DFT results

When ZrSnSe3S [Pmn21] is calculated with r2SCAN+rVV10, the avg. Bader charge (Zr) is 2.12 e, the avg. Bader charge (Sn) is 1.40 e, the avg. Bader charge (Se) is -0.82 e and the avg. Bader charge (S) is -1.07 e.

When monoclinic C22H8I2O2 [P21/c] is calculated with r2SCAN+rVV10, the avg. Bader charge (C) is 0.06 e, the avg. Bader charge (H) is 0.09 e, the avg. Bader charge (O) is -1.19 e and the avg. Bader charge (I) is 0.19 e.

We ran r2SCAN+rVV10 on triclinic C14H16Cl2N2O6 [P-1] and found that its avg. Bader charge (C) is 0.53 e, its avg. Bader charge (H) is 0.18 e, its avg. Bader charge (O) is -1.21 e, its avg. Bader charge (N) is -1.32 e and its avg. Bader charge (Cl) is -0.21 e.

We ran r2SCAN+U on tetragonal HfGeVO6 [P42nm] and found that its avg. Bader charge (Hf) is 2.75 e, its avg. Bader charge (Ge) is 2.56 e, its avg. Bader charge (V) is 2.25 e and its avg. Bader charge (O) is -1.26 e.

When cubic MnFr2F6 [Fm-3m] is calculated with r2SCAN+U, the avg. Bader charge (Fr) is 0.96 e, the avg. Bader charge (Mn) is 2.25 e and the avg. Bader charge (F) is -0.70 e.

We ran r2SCAN on orthorhombic RhMnTlSe3 [Cmcm] and found that its avg. Bader charge (Tl) is 0.57 e, its avg. Bader charge (Mn) is 1.06 e, its avg. Bader charge (Rh) is 0.30 e and its avg. Bader charge (Se) is -0.64 e.

We ran r2SCAN on Ti5V7 [P-3m1] and found that its avg. Bader charge (Ti) is 0.89 e and its avg. Bader charge (V) is -0.64 e.

When LaScGa [P4/nmm] is calculated with r2SCAN, the avg. Bader charge (La) is 1.09 e, the avg. Bader charge (Sc) is 1.26 e and the avg. Bader charge (Ga) is -2.35 e.

We ran r2SCAN+rVV10 on La4Sb3Se [P2/c] and found that its avg. Bader charge (La) is 1.59 e, its avg. Bader charge (Sb) is -1.65 e and its avg. Bader charge (Se) is -1.42 e.

When monoclinic ZnNaSbS3 [P21/m] is calculated with r2SCAN+rVV10, the avg. Bader charge (Na) is 0.87 e, the avg. Bader charge (Zn) is 0.94 e, the avg. Bader charge (Sb) is 1.27 e and the avg. Bader charge (S) is -1.03 e.

When C7H6BrN3O [P-1] is calculated with r2SCAN+rVV10, the avg. Bader charge (C) is 0.62 e, the avg. Bader charge (H) is 0.16 e, the avg. Bader charge (O) is -1.27 e, the avg. Bader charge (N) is -1.32 e and the avg. Bader charge (Br) is -0.07 e.

We ran r2SCAN+rVV10 on monoclinic Tl2RbBr4 [P2/m] and found that its avg. Bader charge (Rb) is 0.85 e, its avg. Bader charge (Tl) is 0.79 e and its avg. Bader charge (Br) is -0.61 e.

When monoclinic Au5Ag6 [C2/m] is calculated with r2SCAN, the avg. Bader charge (Ag) is 0.18 e and the avg. Bader charge (Au) is -0.21 e.

When tetragonal Sn3Fe2 [P-4c2] is calculated with r2SCAN, the avg. Bader charge (Fe) is 0.01 e and the avg. Bader charge (Sn) is -0.01 e.

We ran r2SCAN+rVV10 on orthorhombic Tl3BBr6 [Cmc21] and found that its avg. Bader charge (Tl) is 0.68 e, its avg. Bader charge (B) is 1.51 e and its avg. Bader charge (Br) is -0.59 e.

When orthorhombic SnScAuSe3 [Pnma] is calculated with r2SCAN+rVV10, the avg. Bader charge (Au) is -0.08 e, the avg. Bader charge (Sc) is 1.78 e, the avg. Bader charge (Sn) is 0.96 e and the avg. Bader charge (Se) is -0.88 e.

We ran r2SCAN+rVV10 on monoclinic BaBr3 [P21/m] and found that its avg. Bader charge (Ba) is 1.58 e and its avg. Bader charge (Br) is -0.53 e.

We ran r2SCAN on Cs3RbCd2Pb2 [Pm] and found that its avg. Bader charge (Cs) is 0.66 e, its avg. Bader charge (Rb) is 0.70 e, its avg. Bader charge (Cd) is -0.27 e and its avg. Bader charge (Pb) is -1.07 e.

When tetragonal IrMgSrGe2 [I-4m2] is calculated with r2SCAN, the avg. Bader charge (Sr) is 1.37 e, the avg. Bader charge (Mg) is 1.59 e, the avg. Bader charge (Ir) is -1.33 e and the avg. Bader charge (Ge) is -0.81 e.

When orthorhombic In5Y6Li [Cmmm] is calculated with r2SCAN, the avg. Bader charge (Li) is 0.83 e, the avg. Bader charge (Y) is 1.37 e and the avg. Bader charge (In) is -1.81 e.

We ran r2SCAN on tetragonal ordered CaZn2In0.5Al1.5 [P-4m2] and found that its avg. Bader charge (Ca) is 1.39 e, its avg. Bader charge (Zn) is -1.04 e, its avg. Bader charge (In) is -0.34 e and its avg. Bader charge (Al) is 0.57 e.

We ran r2SCAN+rVV10 on trigonal VBi4Te7 [P-3m1] and found that its avg. Bader charge (Bi) is 0.78 e, its avg. Bader charge (V) is 1.05 e and its avg. Bader charge (Te) is -0.60 e.

We ran r2SCAN on cubic AlZnRuNi [F-43m] and found that its avg. Bader charge (Ni) is -0.63 e, its avg. Bader charge (Ru) is -1.59 e, its avg. Bader charge (Zn) is 0.30 e and its avg. Bader charge (Al) is 1.91 e.

We ran r2SCAN on tetragonal VHf10Sb5 [I422] and found that its avg. Bader charge (Hf) is 0.92 e, its avg. Bader charge (V) is -0.63 e and its avg. Bader charge (Sb) is -1.71 e.

When BaCr2Nb2O11 [C2] is calculated with r2SCAN+U, the avg. Bader charge (Ba) is 1.69 e, the avg. Bader charge (Cr) is 2.13 e, the avg. Bader charge (Nb) is 2.91 e and the avg. Bader charge (O) is -1.07 e.

We ran r2SCAN on orthorhombic NiNaRbAs2 [Cmcm] and found that its avg. Bader charge (Rb) is 0.74 e, its avg. Bader charge (Na) is 0.83 e, its avg. Bader charge (Ni) is -0.06 e and its avg. Bader charge (As) is -0.76 e.

We ran r2SCAN+U on orthorhombic YFe2CmO6 [Pmc21] and found that its avg. Bader charge (Y) is 2.25 e, its avg. Bader charge (Fe) is 1.89 e, its ⟨q_Bader⟩(Cm) is 2.11 e and its avg. Bader charge (O) is -1.36 e.

When C22H36CoN6O12 [P-1] is calculated with r2SCAN+rVV10, the avg. Bader charge (N) is -1.33 e, the avg. Bader charge (H) is 0.17 e, the avg. Bader charge (Co) is 1.42 e, the avg. Bader charge (C) is 0.70 e and the avg. Bader charge (O) is -1.25 e.

We ran r2SCAN on orthorhombic NiFeZr6 [Amm2] and found that its avg. Bader charge (Zr) is 0.63 e, its avg. Bader charge (Fe) is -1.86 e and its avg. Bader charge (Ni) is -1.91 e.

When orthorhombic FeGdGeO5 [Pbam] is calculated with r2SCAN+U, the avg. Bader charge (Gd) is 2.22 e, the avg. Bader charge (Fe) is 1.93 e, the avg. Bader charge (Ge) is 2.49 e and the avg. Bader charge (O) is -1.33 e.

When monoclinic ordered CaTe0.5Se0.25S0.25 [P2/m] is calculated with r2SCAN+rVV10, the avg. Bader charge (Ca) is 1.49 e, the avg. Bader charge (Te) is -1.45 e, the avg. Bader charge (Se) is -1.51 e and the avg. Bader charge (S) is -1.55 e.

We ran r2SCAN+rVV10 on Ba2InO [Cmcm] and found that its avg. Bader charge (Ba) is 1.23 e, its avg. Bader charge (In) is -0.99 e and its avg. Bader charge (O) is -1.47 e.